Calculated properties

Mg at the Σ3 (111)[1-10] symmetric tilt grain boundary in fcc Ir, one solute atom per 0.77 nm² by DFT-PBEsol (remark: the same calculation in r2SCAN missed its lab check) -> segregation energy from a substitutional site in bulk Ir (negative if bound) (most stable site) -0.20 eV
β-gallium oxide, Al_Ga–Mg_Ga pair, charge +1, spin 1, on the Ga site with 6 O at a mean 2.00 Å and the Ga site with 6 O at a mean 2.00 Å, about C1 symmetry, nucleus: Ga with 4 O at 1.81 to 1.92 Å, 1.92 Å from the atom with the most spin by r²SCAN on HSE06 geometries -> quadrupole coupling eQVzz/h of ⁶⁹Ga 29.6 MHz, net spin on the atom (in its Voronoi cell) -0.006 electrons
amorphous multicomponent oxide with In, Ga and Zn cations in a mole ratio of 2:3:1, O atom (neighbours Ga at 1.84 Å (which has 4 O), Ga at 1.86 Å (5 O), Zn at 1.92 Å (5 O)), non-defective cell, melt-quench realization 2, spectrum broadened by 1 eV, photon energies calibrated using the experimental ZnO peak by LAK with a full core hole on r²SCAN geometries (remark: not checked against measurements; a learned potential made the glass) -> peak cross-section of the O K-edge absorption (1st of 3 peaks) 0.95 Mb, peak cross-section of the O K-edge absorption (2nd of 3 peaks) 0.96 Mb, peak cross-section of the O K-edge absorption (3rd of 3 peaks) 0.88 Mb
molybdenum (Mo) (No. 229), randomly placed Cl atoms on Mo sites, 12.0 defects per 100 lattice sites by r²SCAN on PBEsol geometries (remark: many defects may have changed form on relaxing) -> rough share of the projected density of states at the Fermi level (on Mo) 97 %, rough share of the projected density of states at the Fermi level (on Cl) 3 %
thermal ALD of CuAl2 on Al/Cu-terminated θ-CuAl2(101) from Cu(hfac)(vtms), then Al(N(CH3)2)3, then H2, doses: 10 Pa for 2 s then 100 Pa for 10 s then 100 Pa for 10 s, with 5 s purges, hfac: hexafluoroacetylacetonate, vtms: vinyltrimethylsilane, SiC5H12 by a mean-field microkinetic model on RPBE//rev-vdW-DF2 (worse than guessing on published processes) (remark: this model missed its lab check; the precursor already loosens a ligand as it lands; the model has no sink for the precursor's carbon, so any that stays limits growth; saturation is unsure, as dense layers rebuild the surface; no growth of CuAl2, with solid Al2O3 favoured; that may be false, as this functional puts deposition too far uphill; the co-reactant alone keeps depositing its own metal; not yet steady) -> net Al growth per cycle (400 °C) 0.018 atoms/nm², net Cu growth per cycle (400 °C) 0.019 atoms/nm²
h-boron nitride, Al_B–B_N pair, at the measured lattice, charge -1, spin 1/2, about Cs symmetry, nucleus: B with 3 B at 1.62 to 1.82 Å and 1 Al at 1.91 Å, part of the defect and with the most spin by PBEsol on HSE06 geometries -> isotropic ¹¹B hyperfine coupling a 157 MHz, axial ¹¹B hyperfine coupling b (A∥ = a + 2b) 28.9 MHz, quadrupole coupling eQVzz/h of ¹¹B 2.74 MHz, net spin on the atom (in its Voronoi cell) 0.466 electrons
monoclinic ZrO2 (P21/c), Hf on Zr's site next to interstitial O, charge -1, spin 1/2, about C1 symmetry by DD-PBE0 on HSE06 geometries (remark: this charge is never the stable one) -> net spin on all the Hf atoms -0.01 electrons, net spin on all the O atoms 1.04 electrons, net spin on all the Zr atoms -0.04 electrons
α-cristobalite SiO2(101) with 4.9 Si-H per nm², C atom (in C5H9O2; bonded to 2 C and O) of reacted acetylacetone (enol) (turned into C5H9O2 (with H from the slab, on Si)), coverage 0.61 per nm² by HSE06 ΔSCF on r²SCAN+rVV10 geometries (remark: its lab check passed, but had no case like this; other products may be lower) -> core-level C 1s binding energy (from the vacuum level of the adsorbate-free surface, calibrated to one measured line) 291.52 eV
clean Si0.25Ge0.75(001)-2×1, band of the antisymmetric As-H stretch of AsH2 bonded to Si (one mode per cell) at the reacting site after the step AsH3(g) → AsH2* + H* (at the two atoms of one dimer (bare Si and bare Si)), 2.5 nm² cell by r²SCAN+rVV10 (remark: the product may have lower forms) -> mean length of the stretching bonds 1.525 Å, Cartesian force constant between the bond's two atoms (along the bond) 16.4 eV/Å²
Nb₂O₅ in non-crystalline form, reaction Nb-O + CH3OH → Nb-OCH3 + H-O of one molecule with one Nb-O bond, a single typical 2.15 Å bond between the attacked Nb (bound to 6 O) and the leaving O (bound to 3 Nb, angles to the bond 118° and 131°) by r²SCAN+rVV10 (remark: barely checked against measurements; a learned potential made the glass; other bonds change too; probably about 0.2 eV too low, to judge by coupled cluster on molecules; the search is unsure in glasses with a metal; includes the molecule's move from another atom, where it may react more easily; the attacked bond doesn't fully break) -> activation barrier (from the molecule's lowest state beside the bond) 1.44 eV
the reaction AlI3* → AlI2* + I* on Al/Ni-terminated NiAl(110) precovered with 3.2 PF3 per nm², 0.94 nm² cell by rev-vdW-DF2 (remark: this method missed its lab check on clean surfaces' barriers; it may split as it lands; the saddle has no imaginary mode on a rigid slab; the layer rearranges into a higher form than its reference, and a lower one may exist; an earlier saddle may be higher) -> activation barrier from the adsorbed reactant 0.03 eV
parallel WSi₂N₄ bilayer sliding from AbBcBbA BcCaCcB to AbBcBbA CaAbAaC stacking, strain: +2% biaxial, stacking order: bottom → top, anions: uppercase by r²SCAN+rVV10 (remark: not checked against measurements) -> peak interlayer shear stress 578 MPa, 2D elastic constant C11 of one layer 527.5 N/m, 2D elastic constant C12 of one layer 128.5 N/m
reaction Cu(hfac)(vtms)(g) + [Al(N(CH3)2)3]2(g) → CuAl(s) + Al(N(CH3)2)2(hfac)(g) + vtms(g) + 2 HN(CH3)2(g) + 2 CH3NCH2(g), hfac: hexafluoroacetylacetonate, vtms: vinyltrimethylsilane, SiC5H12 by RPBE//rev-vdW-DF2 (remark: this method missed its lab check, putting depositions too far uphill) -> electronic reaction energy 1.16 eV, reaction free energy with each gas at 1 bar (200 °C) -2.48 eV, reaction free energy with each gas at 1 bar (300 °C) -3.17 eV, reaction free energy with each gas at 1 bar (400 °C) -3.87 eV
bare AlN(10-10), band of the antisymmetric N-C stretch of CH3 bonded to N (the highest in wavenumber of 3 such; one mode per cell) at the reacting site after the step Hf(NMe2)4 → Hf(NMe2)3* + NMe2*, 0.9 nm² cell by r²SCAN+rVV10 (remark: the product may have lower forms) -> harmonic wavenumber 1181 cm-1
Ga-Zn-O in the amorphous phase (Ga:Zn at. ratio 1:1), O atom (bonded to 3 Ga; 2.98 Å from the defect) at an O vacancy (charge 0; the missing O was bonded to 2 Ga and 1 Zn; nearest metals Ga at 1.4 Å, Zn at 1.8 Å, Ga at 2.0 Å, Zn at 3.1 Å and Zn at 3.2 Å) by LAK on r²SCAN geometries (remark: such values missed their lab check; a learned potential made the glass) -> quadrupole coupling C_Q of ¹⁷O 5.57 MHz
gas-phase reaction Al(CH3)Cl2 → AlCl + CH3Cl by transition-state theory on PBE0-D3(BJ) with Lindemann falloff (remark: the same calculation in ωB97M-V missed its lab check on main-group rates) -> log10 of the rate constant in s⁻¹ (300 °C, in 100 Pa of N2) -24.6
monoclinic hafnium oxide (No. 14), Sn_Hf–Cuᵢ pair, charge 0, spin 1/2, about C1 symmetry, nucleus: O with 3 Hf at 2.12 to 2.26 Å and 1 Sn at 2.21 Å, 2.21 Å from the atom with the most spin by DFT-HSE06 (remark: this charge is never the stable one) -> principal ¹⁷O hyperfine value (smallest in size) -51.8 MHz, principal ¹⁷O hyperfine value (middle in size) -52.1 MHz, principal ¹⁷O hyperfine value (largest in size) -73.3 MHz, core-polarization part of the isotropic ¹⁷O hyperfine coupling 4.89 MHz
alpha-AlF₃ (01-12) slab with one surplus AlF₃ formula unit on the surface, reaction Al* + 3 F* + 2 CF3COOH(g) → AlF(CF3COO)2(g) + 2 HF(g) at the added Al atom (originally bonded to 5 F), 1.92 nm^2 surface supercell by ωB97M-V//r²SCAN+rVV10 (remark: r2SCAN+rVV10 missed its lab check on which materials etch) -> overall reaction energy per atom removed 3.26 eV
isolated Ru adatom on 2 ML of pseudomorphic Rh on Cu(111) by transition-state theory on PBEsol (remark: not checked against measurements; a lower site may have been missed; the adatom is metastable, as it's lower once it enters or rearranges the surface; the adatom is partly embedded, or the surface buckles under it; probably depends on the cell's size; functionals disagree on its spin; the added element's arrangement is assumed; the prefactor is assumed, and may be tenfold off) -> rate per path of exchange with a surface atom (25 °C) 0.12 s⁻¹, rate per path of exchange with a surface atom (100 °C) 87 s⁻¹, rate per path of exchange with a surface atom (250 °C) 170000 s⁻¹, rate per path of exchange with a surface atom (400 °C) 1.2e+07 s⁻¹
4H-silicon carbide, Ti_Si–Nᵢ pair, 4H polytype, charge 0, spin 1/2, on the quasi-cubic site of Si, about Cs symmetry, nucleus: Ti with 1 N at 1.92 Å and 4 C at 2.01 to 2.06 Å, part of the defect, 1.92 Å from the atom with the most spin by DFT-HSE06 (remark: not checked against measurements) -> quadrupole coupling eQVzz/h of ⁴⁷Ti -50.4 MHz, field-gradient asymmetry η 0.01
zinc telluride (ZnTe) (No. 216), Ge_Zn defect, uncharged by HSE06 (partly with r²SCAN force constants) + T-matrix and Boltzmann transport (remark: the same calculation in r2SCAN missed its lab check; from a small supercell, whose images affect the defect strongly) -> threshold defect concentration (lowering the lattice thermal conductivity at 300 K by 10%) 1e+18 cm⁻³, threshold defect concentration (lowering the lattice thermal conductivity at 300 K by 50%) 4.6e+19 cm⁻³
lone Ag adatom on stepped Hf(0001) at the B step (triangular microfacet) by transition-state theory on PBEsol (remark: the same calculation in r2SCAN+rVV10 missed its lab check on barriers; only a scale, as the barrier is under 3 kT) -> rate per path of hopping on the terrace (250 °C) 1.4e+11 s⁻¹, rate per path of hopping on the terrace (400 °C) 2.3e+11 s⁻¹
ZrO₂ (orthorhombic, Pca21, polar) with 3.12% of the anions replaced by N and 3.12% by F, stress-free conditions, Zr₃₂O₆₀N₂F₂ computational cell, 32 formula units reversing polarization by the lowest-barrier unconstrained path located by DFT-PBEsol (remark: not checked against measurements; its saddle is one of uniform reversal) -> switching barrier 42.0 meV per formula unit
the reaction [CH3][N]1[SiH2]2[N]([CH3])[C]12[CH3]* → cyclo[C(CH3)(NCH3)N(CH3)SiH2]* on Ni/Si-terminated NiSi(010) (axes b < a < c) by r²SCAN+rVV10//rev-vdW-DF2 (remark: the same calculation in rev-vdW-DF2 missed its lab check; a bond is so stretched that an adsorbate may be little more than its pieces; further bonds break past the saddle; the top lies below the separated reactants or products) -> activation barrier from the adsorbed reactant 0.33 eV
amorphous In-Zn oxide (In:Zn = 2:1), O atom (bonded to 4 In; 3.45 Å from the defect) at interstitial H (charge -1; as a hydroxyl; nearest metals Zn at 2.5 Å, In at 2.6 Å, In at 2.6 Å, Zn at 2.7 Å and In at 2.9 Å) by LAK on r²SCAN geometries (remark: such values missed their lab check; a learned potential made the glass; it may ionize in a larger cell; metals trap two of the electrons, and in HSE06 such forms are almost never as stable as charge +1; includes a lasting rearrangement of the glass; the sign means little, as η is near 1) -> quadrupole coupling C_Q of ¹⁷O -1.36 MHz
S at the asymmetric 82° grain boundary (-1 3 -2)/(-1 0 1) in C54 TiSi2, lowest arrangement found, 4.97 solute atoms per nm², with a the shortest axis and c the longest by DFT-r2SCAN (remark: the solute changed the boundary's structure; a lower structure may exist) -> mean Bader charge of the S solute atoms -1.17 e
clean (100) facet of the cubic polymorph of TaN (distorted structure), In atom (bonded to 3 C, and to N of the surface) of intact adsorbed InMe3, areal coverage of 0.65 per square nanometer by r²SCAN ΔSCF on r²SCAN+rVV10 geometries (remark: not checked against measurements; the thin slab distorts; the surface is metastable, as it has a lower form; the slab is probably too thin, so it may be 0.4 eV off; at best metastable, as a reacted form is lower) -> core-level In 3d5/2 binding-energy shift (relative to In bonded to 3 C in gaseous InMe3, after adding the adsorbate-free surface's work function) -2.03 eV, initial-state part of the In 3d5/2 shift (relative to In bonded to 3 C in gaseous InMe3, after adding the adsorbate-free surface's work function) 0.33 eV, final-state (screening) part of the In 3d5/2 shift (relative to In bonded to 3 C in gaseous InMe3, after adding the adsorbate-free surface's work function) -2.36 eV
magnesium aluminate spinel, Pt_Mg defect by DFT-HSE06 -> distance from the Pt atom to its nearest neighbour, O (charge +3) 1.88 Å, displacement of the Pt atom from the lattice site (charge +3) 0.57 Å, distance from the Pt atom to its nearest neighbour, O (charge +2) 1.88 Å, displacement of the Pt atom from the lattice site (charge +2) 0.21 Å, distance from the Pt atom to its nearest neighbour, O (charge +1) 2.01 Å, displacement of the Pt atom from the lattice site (charge +1) 0.00 Å
In-Ga-O in the amorphous phase (In:Ga at. ratio 3:1), O atom (bonded to 4 In at 2.12 to 2.25 Å), defect-free, melt-quenched sample 8 by HSE06 on r²SCAN geometries (remark: such values missed their lab check; a learned potential made the glass) -> quadrupole coupling C_Q of ¹⁷O 3.14 MHz
rutile-phase TiO₂ containing 1 Gd in place of Ti and 1 F in place of O per 16 formula units, lowest in energy of the arrangements tried, relaxed to σij = 0, Cm space group by r²SCAN+rVV10 (remark: not checked against measurements; the rutile cell can't hold a distortion that may lower it) -> effective coordination number of Gd 5.9, largest displacement of Gd from its ideal site 0.35 Å, largest displacement of O from its ideal site 0.41 Å, largest displacement of F from its ideal site 0.13 Å
amorphous hydrogenated carbon (a-C:H) containing 36 at.% hydrogen (C₉₆H₅₄ model), reaction C-C + HBr → C-Br + H-C of one molecule with one C-C bond, averaged over 2 representative bonds by PBE0-D3(BJ) on r²SCAN+rVV10 geometries (remark: barely checked against measurements; the glass is a bond-switching model; probably about 0.2 eV too low, to judge by coupled cluster on molecules; many such bonds gave no path; at some sites the product is barely a minimum) -> transition-state energy (relative to the free gas and the empty glass) 3.36 eV, activation barrier (from the molecule's lowest state beside the bond) 2.38 eV
cadmium sulfide (CdS) (No. 186), wurtzite-type, stretched along [2-1-10] with transverse and shear stresses relaxed to zero by DFT-PBEsol -> true tensile stress (at 15% tensile strain) 5.90 GPa, true tensile stress (at 17.5% tensile strain) 6.28 GPa, true tensile stress (at 19.1% tensile strain) 6.27 GPa, true tensile stress (at 20% tensile strain) 6.35 GPa, true tensile stress (at 20.3% tensile strain) 6.32 GPa, true tensile stress (at 20.6% tensile strain) 6.32 GPa